Calculated properties

formula; system; theory; remark; result
unsupported 2-cation-layer Hf0.5Zr0.5O2 (101) slab cleaved from the tetragonal P42/nmc phase; indexed on a 3.6 × 3.6 × 5.2 Å cell, Hf and Zr in alternate planes, bare; r²SCAN+rVV10; not checked against measurements; "average Bader charge per cation in cation layer 1 from the higher-E_vac surface 2.67 e; average Bader charge per cation in cation layer 2 from the higher-E_vac surface 2.67 e"
Pca2_1 ZrO2 (001) slab in vacuum (6 cation layers); polar axis c, at -1.5% biaxial strain, bare, faces named by its polarization as cut; r²SCAN+rVV10; "not checked against measurements; the film left that phase as it relaxed, and what it became depends on the search"; "average cation Bader charge in cation layer 1 (counted from the positive polar surface) 2.60 e; average cation Bader charge in cation layer 2 (counted from the positive polar surface) 2.67 e; average cation Bader charge in cation layer 3 (counted from the positive polar surface) 2.68 e; average cation Bader charge in cation layer 4 (counted from the positive polar surface) 2.68 e; average cation Bader charge in cation layer 5 (counted from the positive polar surface) 2.67 e; average cation Bader charge in cation layer 6 (counted from the positive polar surface) 2.60 e"
a free-standing (100) film of 8 cation layers cut from tetragonal (P42/nmc) HfO2; indexed on a 3.6 × 3.6 × 5.2 Å cell, with 1 NH3 taken up on each face per 37 Å² cell; r²SCAN+rVV10; "not checked against measurements; it may have no barrier to the lower form; only metastable"; "mean Bader charge of the cations in cation layer 1, counted inward from the surface and averaged over the two faces 2.60 e; mean Bader charge of the cations in cation layer 2, counted inward from the surface and averaged over the two faces 2.67 e; mean Bader charge of the cations in cation layer 3, counted inward from the surface and averaged over the two faces 2.66 e; mean Bader charge of the cations in cation layer 4, counted inward from the surface and averaged over the two faces 2.67 e"
a free-standing (101) film of 4 cation layers cut from anatase (I41/amd) TiO2; 2×1 cell, with 1 H2O taken up on each face per 39 Å² cell; r²SCAN+rVV10; not checked against measurements; "mean Bader charge of the cations in cation layer 1, counted inward from the surface and averaged over the two faces 2.32 e; mean Bader charge of the cations in cation layer 2, counted inward from the surface and averaged over the two faces 2.36 e"